Within LAK, NiAs-type PdSb is found to have an electronic density of states near the Fermi level (within about 0.2 eV) of 0.460 states/eV per atom and a Fermi velocity averaged over the Fermi surface of 7.946 10⁵ m/s.
Within GGA-PBEsol, MoTiSi₂C₄ (P3m1) is found to have an elastic modulus C33 of 356.1 GPa, an elastic modulus C44 of 56.62 GPa, a Poisson's ratio from the Hill-averaged bulk and shear moduli of 0.325, a longitudinal sound velocity v_l (polycrystalline) of 8.386 km s⁻¹, a transverse sound velocity v_t of the polycrystalline aggregate of 4.273 km s⁻¹ and a Debye temperature Θ_D from the average sound velocity of 630.5 K.
Within GGA-PBEsol, GaIn₂N₃ (P4̄m2) is found to have an E_form of -0.14 eV per atom.
Y3AuZn2Al3 (P-62m) was studied in SevenNet-l3i5 (machine-learned potential), where its E_form equals -0.57 eV per atom.
Within r²SCAN, ZnAg₂SiSSe₃ (Cm) (biaxial ε_∥ = +1.2%, (001) plane) is found to have an energy relative to the unstrained structure of 1.604 meV per atom and an avg. in-plane stress (+ = tension) of 0.965 GPa.
Co2B (I4/mcm) (-1.2% biaxial strain in the (001) plane) was studied in GGA-PBEsol, where its lattice constant a equals 4.843 Å, its c-axis lattice parameter equals 4.232 Å, its density equals 8.612 g/cm3, its mean NN distance equals 2.090 Å, its smallest first-neighbour distance of boron equals 2.090 Å and its first-shell B bond distance (max.) equals 2.116 Å. Experimentally, unstrained Co2B (CuAl2 type, I4/mcm) has a = 5.016, c = 4.22 Å (X-ray powder diffraction). Experimentally, unstrained Co2B (I4/mcm) has a density of 8100 kg/m³, or 8.1 g/cm³.
NiAs-type NbS (P63/mmc) was studied in LDA+SOC, where its electronic density of states near the Fermi level (within about 0.2 eV) equals 0.659 states/eV per atom.
Within HSE06+BSE, Si₂H₇NS (Cc) (biaxial ε_∥ = -0.75%, (001) plane) (remark: doubtful: the cells may differ in a second way, such as a distortion that only some of them made, so their differences needn't come from the stated change) is found to have a binding energy E_bind of the lowest momentum-direct exciton of 0.546 eV and a n(589 nm) with excitonic effects of 2.140.
Within HSE, a 2D slab of MoWO₆ (strained +0.8% along both in-plane axes) is found to have a computed direct band gap of 3.956 eV, a harmonic mean of the directional hole effective masses of 1.129 m_e, an energy relative to the unstrained structure of 1.007 meV per atom and a mean in-plane stress (σ_xx + σ_yy)/2 (negative in compression) of 1.545 N/m.
Within GGA-PBEsol, AlCo₂W (Fm3̄m) is found to have a largest on-site spin moment of 0.832 μB.
AgAuS2 (C2/m) was studied in PBEsol+D3(BJ), where its electronic density of states near the Fermi level (within about 0.2 eV) equals 0.173 states/eV per atom and its Fermi velocity averaged over the Fermi surface equals 4.737 10⁵ m/s.
AlFeRuTa (F4̄3m) was studied in r²SCAN, where its elastic modulus C44 equals 148.2 GPa, its Poisson's ratio from the Hill-averaged bulk and shear moduli equals 0.249, its longitudinal sound velocity v_l (polycrystalline) equals 6.329 km s⁻¹, its transverse sound velocity v_t of the polycrystalline aggregate equals 3.656 km s⁻¹ and its Debye temperature Θ_D from the average sound velocity equals 505.6 K.
Within GGA-PBEsol, Sn₄Rh₄La₃ (Immm) is found to have a V/N of 23.1 Å3/atom.
Within MS1, Ni2Ge (P4/nmm) (remark: doubtful: it includes the strain energy of another functional's geometry) is found to have an E_form of -0.30 eV per atom. Experiment gives Ni2Ge (Pnma) a formation enthalpy of -26.3 kcal/mol, or -0.38 eV/atom (298 K).
Zr₂HfSi₂ (P3m1) was studied in r²SCAN, where its computed bandgap energy equals 0.00 eV.
InCuAl2O4 (P-6m2) (-2.25% uniaxial strain along [11-20]) was studied in WC, where its V/N equals 10.8 Å3/atom.
Within GGA-PBEsol, Na2HCl (P4/mmm) (remark: without LO-TO splitting) is found to have a maximum zone-center phonon frequency (no LO-TO splitting) of 518 1/cm.
Within PET-OMat-S (machine-learned potential), NiPt₃Ge₄ (Pm) (remark: without LO-TO splitting) is found to have a maximum zone-center phonon frequency (no LO-TO splitting) of 255 1/cm.
Within BEEF-vdW, Cd3Mg2Se4Te (R3m) is found to have an electron effective mass of 0.11 m_e.
Within r²SCAN, TiZnCd2 (P4/mmm) is found to have a Poisson's ratio from the Hill-averaged bulk and shear moduli of 0.338.
Within BLYP, Al₄Ni₂IrRh (Pmm2) is found to have an electronic density of states near the Fermi level (within about 0.2 eV) of 0.426 states/eV per atom.
Ag2AuSb4 (C2/m) (+0.5% biaxial strain in the (001) plane) was studied in TM, where its electronic density of states near the Fermi level (within about 0.2 eV) equals 0.511 states/eV per atom.
Zn₅CoZr (P4/mmm) (biaxial ε_∥ = -2.4%, (001) plane) was studied in PBEsol+DMFT, where its long-time d-shell moment in the paramagnet (maximum over sites) equals 0.311 μB, its maximum instantaneous local moment of a d shell equals 1.331 μB and its quasiparticle mass renormalisation equals 1.244.
Within GGA-PBEsol, CoCuCsS₂ (I4̄m2) (under uniaxial strain of +4.5% in the [001] direction) is found to have a magnetic moment per atom of 0.53 μ_B/atom.
Ca₂SOCl₂ (C2) was studied in rev-vdW-DF2, where its E_form equals -2.25 eV per atom.
Within MACE-MPA-0 (machine-learned potential), NbTi₄N₅ (I4/mmm) is found to have a lowest ω_opt(Γ) (< 0 if imaginary) of 88.71 1/cm.
Within r2SCAN-L, Ni5In (Cmmm) (spins alternating (100) planes) is found to have a magnetic moment per atom of 0.00 μ_B/atom.
Within HISS, VLaSrO₄ (Cmmm) (remark: doubtful: the cells may be in different spin or electronic states, so their differences needn't come from the stated change) is found to have a computed bandgap energy of 3.02 eV.
Cu₂Pd₈Fe (C2/m) (biaxial ε_∥ = -2%, (001) plane) was studied in GGA-PBEsol, where its electronic density of states near the Fermi level (within about 0.4 eV) equals 0.981 states/eV per atom, its near-E_F spin polarization equals -16.78 %, its largest on-site spin moment equals 3.321 μB, its energy relative to the unstrained structure equals 10.20 meV per atom and its avg. in-plane stress (+ = tension) equals -6.080 GPa.
Within MACE-MPA-0 (machine-learned potential), Cu₂GeTe₃ (Cm) (ordered Cm structure) is found to have an E_form of -0.09 eV per atom. Experimentally, Cu2GeTe3 (phase not stated) has a formation enthalpy of -0.159 eV/atom (298 K, EMF).
Within PET-OMat-S (machine-learned potential), MoTi₂HfC₂N₂ (P1) is found to have an E_form of -1.07 eV per atom.
Within rev-vdW-DF2, C₄H₅BrAtN₃ (P1̄) is found to have a V/N of 14.5 Å3/atom.